## orthorhombic TiTaNbMo3 (space group No. 35)
PBEsol results
remark: without LO-TO splitting
top optical phonon: 245 cm-1

## Sr2Mg2HfScPd4 (space group C222)
r2SCAN results
remark: without LO-TO splitting
top optical phonon: 291 cm-1

## rhombohedral Mg3AlGaO6 (space group No. 160)
r2SCAN results
remark: without LO-TO splitting
top optical phonon: 723 cm-1

## MgHgSn2P4 (space group I-4)
PET-OMAD-S (machine-learned potential) results
remark: without LO-TO splitting
top optical phonon: 366 cm-1